Simulation summary

compound & space group & system & functional & remark & result \\
\hline
Cr$_2$MoO$_9$ & Cmmm & - & PET-MAD-S 1.6 (machine-learned potential) & - & volume 13.4 Å³/atom \\
skutterudite iridium triantimonide & - & -0.8% strain applied along the [111] axis & PBEsol & - & energy relative to the unstrained cell 0.708 meV/atom; uniaxial stress, positive in tension -1.143 GPa \\
Sn$_2$Pb$_2$CGe$_3$ & R3m & - & PBEsol & - & calculated band gap 0.00 eV \\
Sc$_3$HfRu$_8$ & R3m & - & r2SCAN & - & formation energy -0.38 eV/atom \\
Zn$_2$SnSiO$_6$ & R3 & - & vdW-DF & - & hole mass (harmonic mean over directions) 2.323 m_e \\
BeCd$_2$HgSe$_4$ & Pmm2 & - & MACE-MPA-0+D3(BJ) (machine-learned potential) & - & volume 25.3 Å³/atom \\
InGa$_5$As$_6$ & P3m1 & -1% strain applied along the [0001] axis & PBE+D3(BJ) & doubtful: the gap is so narrow that the bands may be crossed or inverted & calculated smallest direct gap 0.057 eV \\
TiSi$_2$O$_6$ & C222 & at a pressure of 3 GPa & PBEsol+U & - & volume 15.4 Å³/atom \\
ordered Hg$_{0.8}$Zn$_{0.2}$Te & I-4m2 & ε$_{biax}$ = +2.25% in the (110) plane, all other strains zero & AM05 & - & energy relative to the unstrained cell 9.160 meV/atom; mean in-plane stress, positive in tension 1.797 GPa \\
RbBe$_2$BO$_3$F$_2$ & R32 & - & PBEsol & - & mean electron effective mass 0.54 m_e \\
ordered Hf$_{0.25}$Ti$_{0.75}$O$_2$ & C222 & ε$_{biax}$ = +3% in the (100) plane, all other strains zero & GFN1-xTB (tight binding) & - & energy relative to the unstrained cell 14.58 meV/atom; mean in-plane stress, positive in tension 6.836 GPa \\
NbWS2Se2 & P3m1 & - & rev-vdW-DF2 & - & volume 19.9 Å³/atom \\